| Crystal | Case | Theory | Elastic strain energy [meV atom⁻¹] | Uniaxial normal stress (compression negative) [GPa] |
|---|---|---|---|---|
| cubic perovskite BaZrO3 | -0.8% [110] uniaxial strain | rigid-ion Morse (force field) | 0.709 | -1.923 |